Simulation summary

polar orthorhombic (Pca21) Hf0.5Zr0.5O2 with La on 12.5% of the cation sites and W on 6.25% of the cation sites (stress-free, one quasi-random Hf13Zr13La4W2O64 cell, single domain, axis 1 the long one and 3 along the polarization as counted from fluorite) was studied in HSE06 (remark: not checked against measurements), where its elastic constant C44 equals 71 GPa, its elastic constant C55 equals 42 GPa and its elastic constant C66 equals 88 GPa.
polar orthorhombic (Pca21) HfO2 ((101) film at +3% biaxial strain, single domain, axis 1 the long one and 3 along the polarization as counted from fluorite) was studied in r2SCAN+rVV10 (remark: not checked against measurements), where its elastic constant C44 equals 83 GPa, its elastic constant C55 equals 50 GPa and its elastic constant C66 equals 108 GPa.
Pca2₁ ZrO2 with 18.8% Gd on cation sites, compensated by vacancies on 4.69% of O sites (σ = 0, Zr26Gd6O61 SQS (one configuration), monodomain, direction 1 = longest axis, direction 3 = +P defined from the fluorite structure) was studied in r2SCAN (remark: not checked against measurements; the polar phase is strongly distorted; a more distorted form of the stress-free polar phase is lower; linear only in small strains), where its elastic constant C44 equals 64 GPa, its elastic constant C55 equals 53 GPa and its elastic constant C66 equals 71 GPa.
Pca2₁ HfO2 with 6.25% Ca on cation sites, compensated by vacancies on 3.12% of O sites (ε_biax = +2%, (001) film, one Hf30Ca2O62 SQS, monodomain, axes: 1 long, 3 along P (P = 0 in fluorite)) was studied in r2SCAN+rVV10 (remark: not checked against measurements), where its elastic constant C44 equals 83 GPa, its elastic constant C55 equals 63 GPa and its elastic constant C66 equals 96 GPa.
polar orthorhombic (Pca21) HfO2 with Al on 6.25% of the cation sites and compensating vacancies on 1.56% of the O sites ((001) film at -2% biaxial strain, one quasi-random Hf30Al2O63 cell, single domain, axis 1 the long one and 3 along the polarization as counted from fluorite) was studied in r2SCAN (remark: not checked against measurements), where its elastic constant C44 equals 75 GPa, its elastic constant C55 equals 75 GPa and its elastic constant C66 equals 122 GPa.
Y,F-codoped polar orthorhombic ZrO2 (Pca2₁) with Y on 12.5% of cation sites and F on 6.25% of anion sites (σ = 0, Zr28Y4O60F4 SQS (one configuration), monodomain, direction 1 = longest axis, direction 3 = +P defined from the fluorite structure) was studied in r2SCAN (remark: not checked against measurements), where its elastic constant C44 equals 79 GPa, its elastic constant C55 equals 76 GPa and its elastic constant C66 equals 107 GPa.
polar orthorhombic (Pca21) HfO2 with Al on 6.25% of the cation sites, Ce on 3.12% of the cation sites and compensating vacancies on 1.56% of the O sites (stress-free, one quasi-random Hf29Al2CeO63 cell, single domain, axis 1 the long one and 3 along the polarization as counted from fluorite) was studied in r2SCAN (remark: not checked against measurements), where its elastic constant C44 equals 86 GPa, its elastic constant C55 equals 67 GPa and its elastic constant C66 equals 113 GPa.
Pca2₁ ZrO2 with Al on 12.5% and Ta on 12.5% of the cation sites (σ = 0, Zr24Al4Ta4O64 SQS (one configuration), monodomain, direction 1 = longest axis, direction 3 = +P defined from the fluorite structure) was studied in r2SCAN (remark: not checked against measurements), where its elastic constant C44 equals 70 GPa, its elastic constant C55 equals 34 GPa and its elastic constant C66 equals 77 GPa.
Within r2SCAN+rVV10, Pca2₁ ZrO2 with In on 3.12% and Nb on 3.12% of the cation sites (σ = 0, Zr30InNbO64 SQS (one configuration), monodomain, direction 1 = longest axis, direction 3 = +P defined from the fluorite structure) (remark: not checked against measurements) is found to have an elastic constant C44 of 86 GPa, an elastic constant C55 of 87 GPa and an elastic constant C66 of 124 GPa.
Within r2SCAN, Ta,N-codoped polar orthorhombic Hf0.5Zr0.5O2 (Pca2₁) with Ta on 6.25% of cation sites and N on 3.12% of anion sites (σ = 0, Hf15Zr15Ta2O62N2 SQS (one configuration), monodomain, direction 1 = longest axis, direction 3 = +P defined from the fluorite structure) (remark: not checked against measurements) is found to have an elastic constant C44 of 91 GPa, an elastic constant C55 of 87 GPa and an elastic constant C66 of 128 GPa.
Within LDA, Pca2₁ ZrO2 with 6.25% Ba on cation sites, compensated by vacancies on 3.12% of O sites (ε_biax = 0%, (111) film, one Zr30Ba2O62 SQS, monodomain, axes: 1 long, 3 along P (P = 0 in fluorite)) (remark: not checked against measurements) is found to have an elastic constant C44 of 82 GPa, an elastic constant C55 of 80 GPa and an elastic constant C66 of 102 GPa.
Pca2₁ Hf0.5Zr0.5O2 with 3.12% Ba on cation sites, compensated by vacancies on 1.56% of O sites (ε_biax = 0%, (111) film, one Zr16Hf15BaO63 SQS, monodomain, axes: 1 long, 3 along P (P = 0 in fluorite)) was studied in r2SCAN+rVV10 (remark: not checked against measurements), where its elastic constant C44 equals 90 GPa, its elastic constant C55 equals 87 GPa and its elastic constant C66 equals 120 GPa.